At the PET-OMAD-S (machine-learned potential) level, the (001) surface of CuP2 (space group P21/c) (10.3 Å film) shows a specific surface energy of 1.34 J/m2. According to rSCAN, the (11-20) surface plane of Hg1 Se1 Te1 Zn1 (space group R3m) (6.5-Å-thick slab) has an ionisation energy of 5.60 eV. At the DFT (PBE) level, the (0001) surface plane of hcp Pb (space group P6_3/mmc) (11.7-Å-thick slab) shows a DOS within ~0.2 eV of EF of 0.507 states/eV per atom. According to HSE06 hybrid DFT, the (11-20) surface plane of Pb1 S1 Sn1 Te1 (space group R3m) (6.5-Å-thick slab) has a computed band gap of 0.68 eV. According to DFT-LDA, the (111) surface plane of diamond-cubic Ge (slab thickness 13.3 Å, H-passivated) has a computed minimum direct energy gap of 0.544 eV. At the vdW-DF-cx level, B2NAs (space group C2/m) shows a DOS within ~0.4 eV of EF of 0.143 states/eV per atom. At the DFT (PBEsol) level, O8 Si1 Sn1 Ti1 Zr1 (space group I-4m2) (remark: doubtful: it includes the strain energy of another functional's geometry) shows a Zr2SnSiO8–Ti2SnSiO8 mixing energy (I-4m2 endmembers as reference) of 37.35 meV atom⁻¹. At the MS2 level, the (11-20) surface plane of Mg1 Te2 Zn1 (space group R3m) (8.8-Å-thick slab) shows an ionisation energy of 5.70 eV. At the r2SCAN meta-GGA level, an atomically thin sheet of Se4 Ti1 Zr1 (space group P2/m) (1L nanosheet) (remark: doubtful) shows a DOS within ~0.2 eV of EF of 0.112 states/eV per atom. At the rVV10 level, Bi1 In2 Sb1 (space group P4mm) shows a DOS within ~0.2 eV of EF of 0.278 states/eV per atom and a mean Fermi speed of 6.499 10⁵ m/s. When Pd2Al3 (P-3m1) is measured, a = 4.227, c = 5.167 Å (δ) and the density is 6.132 g/cm³ (X-ray). At the DFT (PBE) level, delta-Pd2Al3 shows a unit-cell parameter a of 4.241 Å, a cell length c of 5.218 Å, a density of 6.004 g/cc, a nearest-neighbor distance averaged over all atoms of 2.551 Å and a min. internuclear distance of 2.544 Å. According to PET-OMAD-S+D3(BJ) (machine-learned potential), a sheet of CdHgBr4 (space group C2/m) (1 layer) has a cleaving energy of 0.31 J/m2.